DFT results

Formula, Symmetry, Method, Result
BiHfIrO6, P-31c, r²SCAN, Bi 6s contribution to N(EF) in states per eV per Bi atom 0.014; Bi 6p contribution to N(EF) in states per eV per Bi atom 0.074; Hf 5d contribution to N(EF) in states per eV per Hf atom 0.050; Ir 5d contribution to N(EF) in states per eV per Ir atom 1.31; O 2p contribution to N(EF) in states per eV per O atom 0.16
MnNiRhSn, I-4m2, r²SCAN, g(EF) 0.36 per eV per atom
BaGd2ZnO5, Pnma, r²SCAN shifted to the HSE06 gap, n∞ 2.03; optical dielectric constant 4.10; index of refraction at 589 nm 2.06; optical birefringence (λ → ∞) 0.020; birefringence at 589 nm 0.022; νd 39
C13H12AgN3S2, P-1, HSE, calculated band gap 3.48 eV
palladium selenate, C2/c, r²SCAN, calculated volume deformation potential of the minimum direct band gap -0.75 eV; B 13.6 GPa
VFeCoSn, F-43m, HSE, calculated band gap 0.00 eV
Y8CAs3Se3, R-3m, r²SCAN+rVV10, principal component of the electric field gradient at the selenium site -2.00 ×10²¹ V/m²; asymmetry parameter η of the Se EFG tensor 0.02
Y2PdPt9, P4/mmm, r²SCAN, DOS at EF with SOC 0.98 per eV per atom
Ti2FeIr2CuIn2, P-4m2, r²SCAN, ΔEf -0.41 eV per atom
MgMnO2, P21/m, r²SCAN+U, "calculated smallest direct band-gap energy Eg,dir 2.92 eV"
CdVSbO6, P-31c, r²SCAN shifted to the HSE06 gap, "E_onset (direct absorption, α = 1/μm) 3.15 eV; calculated absorption onset relative to the band gap 0.23 eV; E_onset (direct absorption, α = 10/μm) 3.37 eV; direct-transition absorption coefficient α(589 nm) 0.00 per μm; ideal PCE at 0.5 μm absorber thickness (direct transitions only) 2.9 %"
Na2HgO2, I4/mmm, r²SCAN, electron effective mass 0.70 m₀
CuAgAu, P21/m, r²SCAN, volume 15.5 Å3/atom
Zr4ZnC2, Cmcm, r²SCAN, Drude plasma energy ħΩ_p 2.92 eV; root-mean-square Fermi velocity 3.39 ×10⁵ m/s; ρ·λ 20.6 ×10⁻¹⁶ Ω m²; lowest free-carrier plasma energy 2.19 eV; highest plasma frequency ωp in any direction 3.90 eV; resistivity scaling figure of merit ρλ for the best axis 12.1 ×10⁻¹⁶ Ω m²
Sc5Ga2As, Amm2, r²SCAN, elastic constant C11 135 GPa; elastic constant C12 40.6 GPa; elastic constant C13 36.0 GPa; elastic constant C22 188 GPa; elastic constant C23 44.6 GPa; elastic constant C33 196 GPa
Sr2SnBiP, P21/m, r²SCAN+rVV10, principal component of the electric field gradient at the tin site -12.8 ×10²¹ V/m²; asymmetry parameter η of the Sn EFG tensor 0.15; principal component of the electric field gradient at the bismuth site -76.0 ×10²¹ V/m²; asymmetry parameter η of the Bi EFG tensor 0.14; Bi quadrupolar coupling magnitude 775 MHz; maximum bismuth nuclear quadrupole resonance (NQR) frequency 129 MHz